Q: What does DFT (PBEsol) give for a sheet of ZrPtS4 (+2% uniaxial strain in its plane, at right angles to a shortest lattice vector, other dimensions held)?
A: The softest optical mode frequency at q = 0 (negative if unstable) is -131.9 cm-1.

Q: What does SevenNet-0 (machine-learned potential) give for Ge2Zn3As2O2 (I4/mmm)?
A: The softest optical mode frequency at q = 0 (negative if unstable) is -321.3 cm-1.

Q: What does PET-OMat-S+D3(BJ) (machine-learned potential) give for GaBP2 (#160) (-3% biaxial strain in the (0001) plane)?
A: The softest optical mode frequency at q = 0 (negative if unstable) is 131.1 cm-1.

Q: What does DFT (PBEsol) give for Bi2GaIn (#156)?
A: The softest optical mode frequency at q = 0 (negative if unstable) is 21.34 cm-1.

Task: estimate the DFT-LDA result for Mo2SSe2Te (#156) (+0.5% biaxial strain in the (0001) plane).
Answer: softest optical mode frequency at q = 0 (negative if unstable) 27.98 cm-1

Q: What does DFT (PBEsol) give for α-scandium?
A: The softest optical mode frequency at q = 0 (negative if unstable) is 135.7 cm-1.

Q: What does MACE-MPA-0 (machine-learned potential) give for Ru2SnPb3O9 (#123)?
A: The softest optical mode frequency at q = 0 (negative if unstable) is -81.87 cm-1.

Task: estimate the MACE-MPA-0 (machine-learned potential) result for Na6SiSe (#187).
Answer: softest optical mode frequency at q = 0 (negative if unstable) 57.24 cm-1

Task: estimate the revPBE result for Al2PdLi (#225).
Answer: softest optical mode frequency at q = 0 (negative if unstable) 178.6 cm-1

In the lab, unstrained HfO2 (phase not stated) shows an electronic permittivity of 4 (refractive index squared).
Q: What does DFT (PBEsol) give for t-hafnium dioxide (+2% uniaxial strain along [001])?
A: The softest optical mode frequency at q = 0 (negative if unstable) is 73.51 cm-1 and the orientationally averaged electronic relative permittivity εr,∞ is 5.094.

Task: estimate the DFT (PBE) result for InGa3N4 (#8).
Answer: softest optical mode frequency at q = 0 (negative if unstable) 105.0 cm-1

Q: What does PET-OMat-S (machine-learned potential) give for nickel monoselenide (#131) (+3% uniaxial strain along [001])?
A: The softest optical mode frequency at q = 0 (negative if unstable) is 122.8 cm-1.

Task: estimate the PBE+D3(BJ) result for ZrHf2S6 (#12) (-4.5% biaxial strain in the (001) plane, other dimensions held).
Answer: softest optical mode frequency at q = 0 (negative if unstable) 58.77 cm-1

Task: estimate the SevenNet-l3i5 (machine-learned potential) result for SnCuMgGeO6 (#146).
Answer: softest optical mode frequency at q = 0 (negative if unstable) 126.3 cm-1

Q: What does GFN1-xTB (tight binding) give for MoSSe (#164) (-4.5% biaxial strain in the (0001) plane, other dimensions held) (remark: doubtful: it relaxed to a cell whose proportions differ from the given one's by over 8%)?
A: The softest optical mode frequency at q = 0 (negative if unstable) is 25.49 cm-1.

Measurements on unstrained AlN (P63mc) find an electronic permittivity of 4.6.
Task: estimate the DFT (PBE) result for aluminium nitride (-2.4% biaxial strain in the (10-10) plane).
Answer: softest optical mode frequency at q = 0 (negative if unstable) 234.4 cm-1 and orientationally averaged electronic relative permittivity εr,∞ 4.507

Task: estimate the PET-OMAD-S (machine-learned potential) result for L12 MgAg3.
Answer: softest optical mode frequency at q = 0 (negative if unstable) 107.8 cm-1

Task: estimate the PET-OMat-S (machine-learned potential) result for MoNa2O3 (#12) (remark: doubtful: it relaxed to a cell whose proportions differ from the given one's by over 8%).
Answer: softest optical mode frequency at q = 0 (negative if unstable) -425.6 cm-1

Q: What does MACE-MPA-0 (machine-learned potential) give for LaLuAl2O6 (R32)?
A: The softest optical mode frequency at q = 0 (negative if unstable) is -109.5 cm-1.

Q: What does MACE-MPA-0 (machine-learned potential) give for HfSiC2 (#186)?
A: The softest optical mode frequency at q = 0 (negative if unstable) is 28.36 cm-1.

Task: estimate the PET-OMat-S (machine-learned potential) result for Pb2TlIr2 (#164).
Answer: softest optical mode frequency at q = 0 (negative if unstable) 47.13 cm-1

Task: estimate the r²SCAN+rVV10 result for In3SbSe3Te3 (#6).
Answer: softest optical mode frequency at q = 0 (negative if unstable) 34.16 cm-1

Q: What does DFT-LDA give for breithauptite (nickel monoantimonide) (#194)?
A: The softest optical mode frequency at q = 0 (negative if unstable) is 137.5 cm-1.

Q: What does r²SCAN+rVV10 give for SnAl2HfO6 (P4/mmm)?
A: The softest optical mode frequency at q = 0 (negative if unstable) is -221.1 cm-1.